* α-quartz SiO2(0001) with 9.7 geminal silanols per nm² after substituting Cl for 9.7 OH per nm², one impact of a neutral 25 eV Ar atom, incident along the normal, aimed at a point 0.1 Å from the highest Si atom, on a line that passes 1.31 Å from Cl 1.5 Å above the top and 0.10 Å from Si at the top, slab at 0 K, depths below the host's highest atom, negative above it: r²SCAN molecular dynamics (remark: one trajectory, not a mean) instantaneous depth of the bombarding particle 1.2 fs into the trajectory -4.94 angstrom, instantaneous depth of the bombarding particle 7.1 fs into the trajectory -4.29 angstrom, instantaneous depth of the bombarding particle 13 fs into the trajectory -3.65 angstrom, instantaneous depth of the bombarding particle 19 fs into the trajectory -3.02 angstrom, instantaneous depth of the bombarding particle 24.1 fs into the trajectory -2.56 angstrom, instantaneous depth of the bombarding particle 26.9 fs into the trajectory -2.35 angstrom
* amorphous In-Ga-Zn oxide (In:Ga:Zn = 4:1:1), O atom (bonded to 3 In and 1 Zn at 2.10 to 2.23 Å), defect-free, quenched sample 5: LAK on r²SCAN geometries (remark: such values missed their lab check; a learned potential made the glass) electric quadrupole coupling constant C_Q of the O-17 nucleus -2.65 MHz
* decomposition of adsorbed RuCl2(CO)3 to adsorbed RuCl2(CO)2 and adsorbed CO on Ru(0001) with 7.9 preadsorbed O atoms per nm², 1.02 nm² cell: harmonic transition-state theory on rev-vdW-DF2 (remark: this method missed its lab check on clean surfaces' barriers; may be too fast, as any rise to the separated fragments isn't counted) log10 of the rate constant of the forward reaction in s⁻¹ at 200 °C 7.1, log10 of the rate constant of the forward reaction in s⁻¹ at 300 °C 8.0, log10 of the rate constant of the forward reaction in s⁻¹ at 400 °C 8.7, log₁₀ of the reaction probability per gas-surface collision at 300 °C, without blocking by the layer 0.0
* c-elemental silicon, B–Si defect pair (B_Si–Si_i), net spin 1 μB at charge 0 and 0 μB at charge -1: r²SCAN (remark: one charge is never the lowest (negative U); such energies were too low in their lab check) vertical photoionization energy for electron emission from charge state -1 0.40 eV, vertical transition energy for radiative hole capture, initial charge state -1 0.37 eV, vertical photoionisation energy for hole release from charge state 0 0.77 eV
* PtSi in Pnma, MnP-type structure, axes b < a < c, in shear on (101) along [010], other stresses relaxed: RPBE (remark: in r2SCAN the structure is unstable, or nearly so, even before it's strained) shear force per unit deformed area at 17.5% shear strain 5.57 GPa, shear force per unit deformed area at 21% shear strain 3.22 GPa
* ordered Hf0.5Zr0.5O2 in Pc, Sc–H defect pair (Sc_Hf–H_i), net spin 0 μB at charge 0 and 1 μB at charge -1: HISS + one-dimensional multiphonon theory with HSE06 coupling (remark: one charge is never the lowest (negative U); from an extrapolated curve; such values missed their lab check badly, and real capture can be far faster) direct multiphonon electron capture cross-section at 300 K, charge state 0 6.6e-16 cm²
* H/Nb(100) (single adatom): transition-state theory on PBEsol with r²SCAN+rVV10's prefactor (remark: the same calculation in r2SCAN+rVV10 missed its lab check on barriers) jump rate per path along the easiest diffusion direction at 25 °C 1.3e+10 s⁻¹, jump rate per path along the easiest diffusion direction at 100 °C 5.1e+10 s⁻¹, jump rate per path along the easiest diffusion direction at 250 °C 2.6e+11 s⁻¹, jump rate per path along the easiest diffusion direction at 400 °C 6.6e+11 s⁻¹
* diamond-cubic germanium in Fd-3m, substitutional Cd (Cd_Ge), at the measured lattice, charge -1, spin 1/2, about Cs symmetry, nucleus: Ge with 3 Ge at 2.41 to 2.45 Å and 1 Cd at 2.52 Å, 4.12 Å from the atom with the most spin, mean of 2 alike: DD-PBE0 on HSE06 geometries (remark: probably depends on the cell's size; sensitive to the k-mesh; the isotropic part lacks core polarization) isotropic component of the germanium-73 hyperfine tensor -4.24 MHz, b(⁷³Ge) (hyperfine tensor with A∥ = a + 2b) -2.01 MHz
* amorphous HfO2 with 6.7 OH per nm², O atom (in a molecule with no bond to the surface; bonded to C; one of 6 alike) of intact adsorbed Mo(CO)6, coverage 0.84 per nm²: HSE06 ΔSCF on r²SCAN+rVV10 geometries (remark: its lab check passed, but had no case like this; one small patch, and a learned potential made the glass) O 1s binding energy (referenced to the vacuum level of the adsorbate-free surface, calibrated to one measured line) 538.80 eV, ΔEB(O 1s) relative to the substrate line 4.45 eV
* surface reaction Ru(CO)5(a) → Ru(CO)4(a) + CO(a) on Al-terminated RuAl(100) with Ru preadsorbed at 22.3 atoms nm⁻², 1.61 nm² cell: RPBE//rev-vdW-DF2 (remark: the program warned about an electronic state; the search may have missed a lower arrangement of the layer; no saddle was found on the path) maximum energy along the proposed reaction path, relative to the gas-phase reactant -3.89 eV, peak energy shift ΔE_peak vs. the clean surface (proposed path, gas-referenced energies) -3.24 eV
* aqueous cleavage of the Si-N bond of Si(SiH3)2(NH2)-NHSiH3 (a cluster model of silicon-rich nitride) by HF with H3O⁺, 3 further explicit waters, etchant at 1 mol/L, its parts already together, associative path: ωB97M-V/SMD//B3LYP-D4 (remark: this method missed its lab check; no saddle was found, so a constrained structure stands in for it) ΔG(TS3, Si–N cleavage) vs. separated reactants at 25 °C -38.0 kJ mol⁻¹
* amorphous oxide of In and Zn in the atomic ratio 2:1, O atom (bonded to 2 In and 1 Zn; 3.87 Å from the defect) at an O vacancy (charge +2; the missing O was bonded to 3 In and 1 Zn; nearest metals In at 2.0 Å, Zn at 2.4 Å, In at 2.5 Å, In at 2.6 Å and Zn at 3.2 Å): HSE06 on r²SCAN geometries (remark: such values missed their lab check; a learned potential made the glass) electric quadrupole coupling constant C_Q of the O-17 nucleus 5.23 MHz
* Bi at the Σ7 (111) twist grain boundary in fcc Cu, one solute atom per 1.16 nm²: RPBE (remark: the same calculation in r2SCAN missed its lab check) lowest segregation energy, referenced to a substitutional site in bulk Cu (negative values favour segregation) -0.45 eV
* ordered GeSe0.75S0.25 in P-1, Ta-on-Ge substitution (Ta_Ge), an ordered alloy, on the 2i site with 1 S + 2 Se neighbours at a mean 2.53 Å: DD-RSH-CAM d_min(Ta–S), q = 0 2.49 angstrom, Δr(Ta) from the lattice site, q = 0 0.76 angstrom, d_min(Ta–S), q = -1 2.48 angstrom, Δr(Ta) from the lattice site, q = -1 0.77 angstrom, d_min(Ta–S), q = -2 2.47 angstrom, Δr(Ta) from the lattice site, q = -2 0.80 angstrom
* amorphous oxide of In and Ga in the atomic ratio 1:5, O atom (neighbours Ga at 1.85 Å (which has 4 O), Ga at 1.90 Å (5 O), In at 2.10 Å (6 O); 2.37 Å from the defect) at an O vacancy (charge +2; the missing O was bonded to 1 In and 2 Ga; nearest metals In at 2.3 Å, Ga at 2.5 Å, Ga at 2.9 Å, Ga at 3.1 Å and Ga at 3.3 Å), 1 eV broadening, energy scale calibrated to ZnO's measured peak: r²SCAN with a full core hole (remark: not checked against measurements; a learned potential made the glass; includes a lasting rearrangement of the glass) σ_peak (O K-edge absorption, 1st of 5 peaks) 0.82 Mb, O K-edge XAS peak cross-section (peak 2 of 5) 0.80 Mb, O K-edge XAS peak height (absolute cross section, 3rd of 5 peaks) 0.86 Mb, O K-edge absorption cross section at the 4th of 5 peaks 0.62 Mb, O K-edge absorption cross section at the 5th of 5 peaks 0.57 Mb
* an extra Ti atom in organosilicate glass (SiCOH) with two methyl groups to three Si, charge +1, Fermi level at mid-gap, mean over cells' lowest sites: HSE06 on r²SCAN geometries (remark: not checked against measurements; the glass is a bond-switching model) dissolution energy with respect to a free Ti atom -3.24 eV
* zirconium(IV) silicate (ZrSiO4) in I41/amd, interstitial P (P_i): r²SCAN QTAIM charge of the P atom with the defect in the +3 charge state 2.45 e, QTAIM charge of the P atom with the defect in the +1 charge state 0.70 e, QTAIM charge of the P atom with the defect in the -1 charge state -0.49 e, QTAIM charge of the P atom with the defect in the -3 charge state -1.60 e
* In2O3 in the amorphous phase, In atom (bonded to 6 O; 2.74 Å from the defect) at interstitial H (charge +1; as a hydroxyl; nearest metals In at 2.6 Å, In at 2.7 Å, In at 3.1 Å, In at 3.3 Å and In at 3.4 Å): r²SCAN (remark: not checked against measurements; a learned potential made the glass; includes a lasting rearrangement of the glass; without the cell's charged background, about 0.2 eV higher per unit of positive charge; with the core hole its sign may differ) initial-state contribution to the In 1s binding energy shift from the average over In atoms in the defect-free film -0.30 eV, initial-state ΔBE(In 1s) vs. the same atom without the defect 0.01 eV
* HfSiO4 in I41/amd, Al on Si's site next to La on Hf's site, charge -1, spin 1/2, about C1 symmetry, nucleus: Al with 4 O at 1.69 to 1.75 Å, part of the defect, 1.75 Å from the atom with the most spin: HSE06 (remark: the isotropic part lacks core polarization) principal ²⁷Al hyperfine coupling of smallest magnitude -24.0 MHz, intermediate-magnitude principal component of A(²⁷Al) -27.1 MHz, principal ²⁷Al hyperfine coupling of largest magnitude -28.0 MHz
* layered-hexagonal Al0.75Sc0.25N (constrained flat) with O at a 6.25% anion-site fraction and cation vacancies at a 2.08% cation-site fraction for charge balance, clamped to the wurtzite phase's (0001) plane at -1% biaxial strain, one quasi-random Al35Sc12N45O3 cell: r²SCAN+rVV10 effective coordination number of Al 3.3, d_mean(Al), bond length 1.818 angstrom, effective coordination number of Sc 4.3, d_mean(Sc), bond length 2.019 angstrom, effective coordination number of N 3.4, d_mean(N), bond length 1.857 angstrom
* amorphous oxide of In and Zn in the atomic ratio 1:2, Zn atom (bonded to 4 O at 1.89 to 2.03 Å) (the lower in coupling of 2 such), defect-free, quenched sample 7: r²SCAN with semicore states (remark: such values missed their lab check; a learned potential made the glass) QCC C_Q for Zn-67 -16.9 MHz
* hydrogen abstraction from NH3* by acac*, yielding NH2* and Hacac*, on Rh(100), Hacac: acetylacetone (enol), acac: acetylacetonate: harmonic transition-state theory on optB88-vdW//rev-vdW-DF2 (remark: the same calculation in rev-vdW-DF2 missed its lab check on barriers) 200 °C forward rate constant per site at unit coverages, log10(k/s⁻¹) 3.9, 300 °C forward rate constant per site at unit coverages, log10(k/s⁻¹) 5.1, 400 °C forward rate constant per site at unit coverages, log10(k/s⁻¹) 6.0, log10 of the site-normalized backward rate constant in s⁻¹ at unit coverages, 300 °C 5.5
* zinc blende AlN with Li on 8.33% of the cation sites and V on 8.33% of the cation sites, stress-free, one quasi-random Al40Li4V4N48 cell: PBEsol (remark: not checked against measurements; a structure has almost no gap, so the k-mesh may be too coarse; an electronic state is unsure) ΔE vs. wurtzite (B4) -7.6 meV per formula unit
* amorphous In-Zn oxide (In:Zn = 1:5), O atom (bonded to 1 In and 3 Zn; 3.51 Å from the defect) at interstitial H (charge -1; as a hydroxyl; nearest metals Zn at 2.5 Å, Zn at 2.6 Å, Zn at 2.6 Å, Zn at 2.7 Å and In at 2.7 Å): r²SCAN (remark: not checked against measurements; a learned potential made the glass; it may ionize in a larger cell; metals trap two of the electrons, and in HSE06 such forms are almost never as stable as charge +1; includes a lasting rearrangement of the glass; without the cell's charged background, about 0.2 eV higher per unit of positive charge; with the core hole its sign may differ) initial-state contribution to the O 1s binding energy shift from the average over O atoms in the defect-free film 0.01 eV, initial-state ΔBE(O 1s) vs. the same atom without the defect -0.01 eV